DFT results

We ran WC on the (100) facet of La$_3$CoBi (space group I4/mcm, no. 140) (slab thickness = 7.4 Å) and found that its calculated energy band gap is 0.00 eV.